compound; case; functional; remark; ⁶⁷Zn quadrupole coupling constant (C_Q) [MHz]
a-InGaZnO4; "Zn atom (bonded to 5 O; 3.94 Å from the defect) at an O vacancy (charge 0; the missing O was bonded to 3 In and 1 Ga; nearest metals In at 1.8 Å, In at 2.0 Å, In at 2.2 Å, Ga at 2.4 Å and Ga at 3.3 Å)"; HSE06 on r2SCAN geometries; "such values missed their lab check; a learned potential made the glass"; 29.6